{"formula": "La/W co-substituted rutile TiO₂ (2 La and 1 W per 8 f.u., each replacing one Ti)", "case": "lowest-energy ordering found, stress-free lattice, symmetry P1, ideal rutile axes chosen so that a ≤ b, single domain, mechanically clamped response at 0 K", "xc": "r2SCAN+rVV10 with PBEsol's Born charges and ε∞", "remark": "this method missed its lab check; the rutile cell is partly reconstructed; undoped rutile TiO2 comes out much too soft", "average static permittivity ⟨ε_s⟩": 27.0, "static dielectric constant along a": 29.1, "static dielectric tensor component ε_bb": 30.4, "zero-frequency relative permittivity for E ∥ c": 21.4}
{"formula": "HBr adsorbed on the clean Ta(110) surface", "case": "coverage 0.81 per nm², reacted: split into Br (on Ta) and H (on Ta), 1 Br-H bond opened", "xc": "RPBE", "remark": "the same calculation in r2SCAN+rVV10 missed its lab check; other products may be lower", "reaction energy for chemisorption from the gas, with reaction at the surface (negative = exothermic) [eV]": -3.13}
{"formula": "a single Rh adatom at an A step (with a square microfacet), with Mn in every second site of its edge, of Rh(111)", "xc": "GGA-PBEsol", "remark": "the adatom is metastable, as it's lower once it enters or rearranges the surface; the added element's arrangement is assumed", "distance to the closest Rh atom at the foot of the step [Å]": 2.51, "q_B at the foot of the step [e]": -0.13, "size of the Hirshfeld local spin moment at the step foot [μB]": 0.09}
{"formula": "InGaZnO₄ quenched into the amorphous state at 3 K ps⁻¹", "case": "O atom (bonded to 2 In and 1 Ga; 2.44 Å from the defect) at an O vacancy holding two H (charge +2; as one H on metal and a hydroxyl; the missing O was bonded to 3 In and 1 Zn; nearest metals In at 2.1 Å, In at 2.1 Å, In at 2.6 Å, Zn at 2.7 Å and Ga at 3.2 Å)", "xc": "LAK on r2SCAN geometries", "remark": "such values missed their lab check; a learned potential made the glass", "¹⁷O quadrupolar coupling constant C_Q [MHz]": 4.85}
{"formula": "Cl_O in amorphous In-Ga-Zn-O (In:Ga:Zn = 4:1:1)", "case": "Fermi level at E_c, reference states 1/2 Cl₂ and 1/2 O₂, first shell of the O site before defect formation: Ga 2.00 Å, Zn 2.07 Å, In 2.27 Å, In 2.30 Å", "xc": "HSE", "remark": "a learned potential made the glass; not checked against measurements; one site in one model; includes a lasting rearrangement of the glass", "formation energy in charge state +1 [eV]": 1.18}
{"formula": "Ge–Ge bond oxidation in GeH(GeH₃)₂-GeH₃ (a germanium cluster model) by H₂O₂ in aqueous solution", "case": "etchant conc. 1 M, single-step oxidation, 3 added explicit H₂O", "xc": "LC-ωPBE-D3(BJ)/SMD//B3LYP-D4", "remark": "this method missed its lab check", "relative Gibbs energy of the pre-reactive complex (25 °C, separated reactants as zero) [kJ/mol]": 24.8, "Gibbs energy of the transition state relative to the separated reactants (2 Ge-O bonds form, Ge-Ge breaks, O-O breaks and 4 H transfers, 25 °C) [kJ/mol]": 208.7, "G_rel of the product complex (25 °C, reference: infinitely separated reactants) [kJ/mol]": -321.9}
{"formula": "SiF + H channel of gas-phase SiHF dissociation", "xc": "PBE0-D3(BJ)//ωB97X-D3(BJ)", "remark": "not checked against measurements", "bond dissociation energy at 0 K [eV]": 2.98}
{"formula": "the gas-phase dissociative ionization e⁻ + SiH2BrI → SiH2I⁺ + Br + 2 e⁻", "xc": "CCSD(T)//ωB97X-D3(BJ)", "remark": "not checked against measurements", "thermodynamic threshold energy at 0 K [eV]": 11.43}